{"compound": "Ga₈Se₃S₅", "space_group": "P3m1", "system": "neutral sulfur-on-selenium antisite (site 3 of 3), 48-atom cell, μ_i = μ_i(pure element)", "method": "MACE-MPA-0+D3(BJ) (machine-learned potential)", "formation energy [eV]": -0.4}
{"compound": "ScRuGa", "space_group": "P-62m", "system": "neutral scandium vacancy, 27-atom cell, μ_i = μ_i(pure element)", "method": "r2SCAN meta-GGA", "formation energy [eV]": 3.5}
{"compound": "V5RhSi2", "space_group": "P-4m2", "system": "neutral Si vacancy, 32-atom cell, from the pure elements", "method": "HSE06 hybrid DFT", "remark": "doubtful: it includes the strain energy of another functional's geometry", "formation energy [eV]": 4.6}
{"compound": "Mg₈In", "space_group": "I4/mmm", "system": "neutral magnesium vacancy (next to 2 In and 10 Mg), Mg-rich environment, 27 atoms per supercell", "method": "DFT (PBEsol)", "formation energy [eV]": 0.9}
{"compound": "MgPt3", "space_group": "Pm-3m", "system": "neutral Pt-on-Mg antisite, 32-atom cell, Pt-rich", "method": "DFT (PBEsol)", "remark": "doubtful", "formation energy [eV]": 0.0}
{"compound": "Sc₂V₂GeSi", "space_group": "P4mm", "system": "neutral scandium-on-vanadium antisite, 24-atom cell, μ_i = μ_i(pure element)", "method": "r2SCAN meta-GGA", "remark": "doubtful: the cells may be in different spin or electronic states, so their differences needn't come from the stated change", "formation energy [eV]": 0.3}
{"compound": "Hg₂ZnSeTe₂", "space_group": "P3m1", "system": "neutral selenium vacancy, 24-atom cell, μ_i = μ_i(pure element)", "method": "optB88-vdW", "remark": "doubtful: it includes the strain energy of another functional's geometry", "formation energy [eV]": 1.1}
{"compound": "Pb₅Sn₂S₇", "space_group": "P-1", "system": "neutral lead vacancy (site 3 of 3), 28-atom cell, μ_i = μ_i(pure element)", "method": "vdW-DF3-opt2", "remark": "doubtful: it includes the strain energy of another functional's geometry", "formation energy [eV]": 1.8}
{"compound": "LaRuRhAs2", "space_group": "I-4m2", "system": "neutral Rh vacancy, 25-atom cell, from the pure elements", "method": "r2SCAN+D3(BJ)", "formation energy [eV]": 0.9}
{"compound": "In₃Al₂N₅", "space_group": "R-3m", "system": "neutral nitrogen vacancy (site 3 of 3), 40-atom cell, μ_i = μ_i(pure element)", "method": "DFT-LDA", "remark": "doubtful: it includes the strain energy of another functional's geometry", "formation energy [eV]": 2.9}
{"compound": "V₄MoCr₃", "space_group": "Pmmm", "system": "neutral chromium-on-molybdenum antisite, 32-atom cell, μ_i = μ_i(pure element)", "method": "TM", "remark": "doubtful: it includes the strain energy of another functional's geometry", "formation energy [eV]": 0.0}
{"compound": "Y2PdAuAl4", "space_group": "Amm2", "system": "neutral Y-on-Pd antisite, 32-atom cell, from the pure elements", "method": "AM05", "remark": "doubtful: it includes the strain energy of another functional's geometry", "formation energy [eV]": 4.0}
{"compound": "Cs₂GeAs₂", "space_group": "Ibam", "system": "neutral germanium vacancy, 30-atom cell, μ_i = μ_i(pure element)", "method": "r2SCAN+rVV10", "remark": "doubtful: it includes the strain energy of another functional's geometry", "formation energy [eV]": 3.6}
{"compound": "Mo₂SSe₂Te", "system": "neutral selenium vacancy (site 1 of 2) in a sheet, 36-atom cell, μ_i = μ_i(pure element)", "method": "DFT-LDA", "remark": "doubtful: it includes the strain energy of another functional's geometry", "formation energy [eV]": 3.2}
{"compound": "Au₃Ag₇In₂", "space_group": "P3m1", "system": "neutral gold-on-silver antisite (site 3 of 7), 48-atom cell, μ_i = μ_i(pure element)", "method": "SG4", "remark": "doubtful: it includes the strain energy of another functional's geometry", "formation energy [eV]": -0.1}
{"compound": "Ga6N3P2As", "space_group": "Pm", "system": "neutral P vacancy (site 1 of 2), 24-atom cell, from the pure elements", "method": "DFT (PBEsol)", "formation energy [eV]": 2.2}
{"compound": "CaPd₂Ag₄", "space_group": "I4/mmm", "system": "neutral silver-on-palladium antisite, 28-atom cell, μ_i = μ_i(pure element)", "method": "PET-MAD-S 1.6 (machine-learned potential)", "formation energy [eV]": 0.3}
{"compound": "Ca₂Pt₇GaP₃", "space_group": "I-4m2", "system": "neutral platinum vacancy (site 1 of 4), 26-atom cell, μ_i = μ_i(pure element)", "method": "MACE-MPA-0 (machine-learned potential)", "formation energy [eV]": 1.2}
{"compound": "Rh2AgZn3", "space_group": "P4/mmm", "system": "neutral Ag-on-Rh antisite, 24-atom cell, from the pure elements", "method": "TM", "remark": "doubtful: it includes the strain energy of another functional's geometry", "formation energy [eV]": 0.7}
{"compound": "Ti₇VC₂N₆", "space_group": "P1", "system": "neutral titanium vacancy (site 7 of 7), 32-atom cell, μ_i = μ_i(pure element)", "method": "HSE06 hybrid DFT", "remark": "doubtful: it includes the strain energy of another functional's geometry", "formation energy [eV]": 5.2}
{"compound": "W₂Mo₃AlN₆", "space_group": "P3m1", "system": "neutral tungsten vacancy (site 1 of 2), 48-atom cell, μ_i = μ_i(pure element)", "method": "r2SCAN meta-GGA", "formation energy [eV]": 0.4}
{"compound": "SnGeSi4", "space_group": "P3m1", "system": "neutral Ge vacancy (next to 1 Ge and 3 Si), 36-atom cell, from the pure elements", "method": "PET-OMat-S (machine-learned potential)", "formation energy [eV]": 0.3}
{"compound": "Cd₃ZnS₄", "space_group": "Cc", "system": "neutral sulfur vacancy (site 2 of 4), 32-atom cell, μ_i = μ_i(pure element)", "method": "r2SCAN meta-GGA", "formation energy [eV]": 3.0}
{"compound": "Cr₂S₃Se", "space_group": "P3m1", "system": "neutral selenium vacancy, 24-atom cell, μ_i = μ_i(pure element)", "method": "rVV10", "remark": "doubtful", "formation energy [eV]": 1.5}
{"compound": "Zr₃RhNiAuZn₃", "space_group": "P3", "system": "neutral gold-on-zinc antisite, 27-atom cell, μ_i = μ_i(pure element)", "method": "MACE-MPA-0 (machine-learned potential)", "formation energy [eV]": 0.0}
{"compound": "Hf2TaSe3Te3", "space_group": "P3m1", "system": "neutral Te vacancy (site 1 of 3), 36-atom cell, from the pure elements", "method": "DFT-LDA", "remark": "doubtful: it includes the strain energy of another functional's geometry", "formation energy [eV]": 3.2}
{"compound": "MgHg₂Zn₂S₅", "space_group": "R3m", "system": "neutral sulfur vacancy (site 1 of 5), 30-atom cell, μ_i = μ_i(pure element)", "method": "r2SCAN meta-GGA", "formation energy [eV]": 2.3}
{"compound": "TiNbPdZn", "space_group": "P4mm", "system": "neutral zinc-on-niobium antisite, 32-atom cell, μ_i = μ_i(pure element)", "method": "r2SCAN+D3(BJ)", "formation energy [eV]": 0.1}
{"compound": "Ba₂MgF₆", "space_group": "P-3m1", "system": "neutral lithium interstitial defect, 27-atom cell, μ_i = μ_i(pure element)", "method": "DFT (PBEsol)", "formation energy [eV]": 1.8}
{"compound": "LiMgPtSb", "space_group": "F-43m", "system": "neutral magnesium-on-lithium antisite, 32-atom cell, μ_i = μ_i(pure element)", "method": "vdW-DF", "remark": "doubtful: it includes the strain energy of another functional's geometry", "formation energy [eV]": 1.8}
{"compound": "BaCaMgAu₂", "space_group": "I-4m2", "system": "neutral barium vacancy, 25-atom cell, μ_i = μ_i(pure element)", "method": "DFT-LDA", "remark": "doubtful: it includes the strain energy of another functional's geometry", "formation energy [eV]": 3.8}
{"compound": "ZrTiPd2Cu2Al2", "space_group": "P-4m2", "system": "neutral Cu-on-Pd antisite, 32-atom cell, from the pure elements", "method": "DFT (PBEsol)", "formation energy [eV]": 0.9}